First-principles data

When half-Heusler MgPdSb [F$\bar{4}$3m] is calculated with PBEsol, the E$_{f}$ is -0.63 eV atom⁻¹. When Sr$_{3}$Ga$_{3}$Ge$_{2}$SbO$_{14}$ [P321] (under biaxial strain of +1.5% in the (0001) plane) is calculated with SevenNet-l3i5 (machine-learned potential), the average volume per atom is 14.3 Å3/atom. We ran PBEsol on ScBiSbInO$_{6}$ [R3] (at 4 GPa) and found that its static dielectric constant is 31.8. When MgHg4Se5 [R3m] is calculated with PET-MAD-S 1.6 (machine-learned potential), the G$_{Hill}$ is 13.50 GPa, the Hill-averaged Young's modulus is 36.92 GPa, the single-crystal elastic constant C11 is 69.62 GPa, the single-crystal elastic constant C12 is 37.88 GPa, the single-crystal elastic constant C13 is 32.21 GPa and the single-crystal elastic constant C33 is 73.93 GPa. We ran PET-MAD-S 1.6+D3(BJ) (machine-learned potential) on LiLuOS [P4/nmm] and found that its B$_{0}$ is 77 GPa. We ran revTPSS on Cs$_{2}$SrZn$_{2}$S$_{4}$ [C2/m] (remark: doubtful: it includes the strain energy of another functional's geometry) and found that its E$_{f}$ is -1.28 eV atom⁻¹. We ran r²SCAN on Cd$_{2}$ZnSe$_{3}$ [P3m1] and found that its average volume per atom is 26.7 Å3/atom. When PbZn$_{3}$Se$_{3}$Te [Pmm2] is calculated with r2SCAN+rVV10, the theoretical bandgap is 1.07 eV. We ran HSE06 on TaCu$_{2}$Al$_{3}$ [P4mm] and found that its electronic density of states near the Fermi level (within about 0.2 eV) is 0.416 states/eV per atom. When Hg$_{4}$STe$_{3}$ [R3m] is calculated with Stillinger-Weber (force field) (remark: without LO-TO splitting), the maximum zone-center phonon frequency (no LO-TO splitting) is 315 cm⁻¹. When MgCo [P4/mmm] is calculated with r²SCAN, the magnetization M is 0.63 μB/atom. When Cr$_{3}$N [P$\bar{6}$m2] (using the Co$_{3}$N cell parameters) is calculated with PBEsol+SOC, the electronic density of states near the Fermi level (within about 0.2 eV) is 1.254 states/eV per atom.